We ran r2SCAN meta-GGA on Mg on Si's site next to Ti on Si's site in 4H-SiC (space group P63mc) (on the quasi-cubic site of Si and the quasi-cubic site of Si, net spin 1 μB at charge -1 and 0 μB at charge -2) (remark: such barriers missed their lab check, and real ones can be far lower) and found that its ΔEb for electron capture, q = -1 (classical, from potential energy curves along the configuration coordinate) is 1.29 eV, its Marcus electron-capture barrier, q = -1 is 2.04 eV and its hole capture barrier from Marcus theory (initial charge state -2) is 0.28 eV.

When a complex of Ga-site Si and a vacancy on the In sublattice (SiGa–VIn) in InGaZnO4 (space group P2/m, monoclinic) (cation-ordered structure, In site coordinated by 6 O, average distance 2.19 Å, total magnetic moment 2 μB for q = 0 and 1 μB for q = -1) is calculated with HSE06 hybrid DFT (remark: one charge is never the lowest (negative U); the same atoms are lower as another defect; the carrier changes its orbital on the way; from an extrapolated curve; such barriers missed their lab check, and real ones can be far lower), the ΔEb for electron capture, q = 0 (classical, from potential energy curves along the configuration coordinate) is 0.12 eV, the Marcus electron-capture barrier, q = 0 is 0.18 eV, the classical hole capture barrier at charge -1 from the configuration coordinate diagram is 0.00 eV and the hole capture barrier from Marcus theory (initial charge state -1) is 0.00 eV.

When Ga-site Au (AuGa) in β-Ga2O3 (6-coordinate Ga site, mean Ga–O bond length 2.00 Å, spin-only moments 1 μB (charge +1) and 0 μB (charge 0)) is calculated with DD-r2SCAN (remark: from an extrapolated curve; such barriers missed their lab check, and real ones can be far lower), the ΔEb for electron capture, q = +1 (classical, from potential energy curves along the configuration coordinate) is 0.54 eV.

When Zr-site Ni (NiZr) in m-ZrO2 (spin state with total moment 1 μB for defect charge +1 and 2 μB for defect charge 0) is calculated with r2SCAN meta-GGA (remark: the same atoms are lower as another defect; the spin is unsure; a lower electronic state was found; from an extrapolated curve; such barriers missed their lab check, and real ones can be far lower), the ΔEb for electron capture, q = +1 (classical, from potential energy curves along the configuration coordinate) is 2.13 eV.